Formula & Space group & Case & Functional & Result & lab value \\
\hline
MnAu4 & I4/m, tetragonal & - & DFT (PBEsol) & net moment 0.81 μB per atom & saturation moment per atom = 0.83 μB (macroscopic magnetization) \\
MgHgO2 & Pmmn & - & r2SCAN meta-GGA & energy of formation -1.56 eV per atom & - \\
Mg2Cd3S4Se & Imm2 & +1.5% biaxial strain in the (001) plane, other dimensions held & r²SCAN-L & energy relative to the unstrained cell 3.549 meV/atom; mean in-plane stress, positive in tension 1.742 GPa & - \\
K3H2F & P-3m1, trigonal & - & DFT (PBEsol) & elastic constant C33 35.23 GPa; elastic constant C44 15.17 GPa; Poisson's ratio (Hill average) 0.228; longitudinal speed of sound in a polycrystal 4.506 km/s; transverse speed of sound in a polycrystal 2.676 km/s; elastic Debye temperature 323.0 K & - \\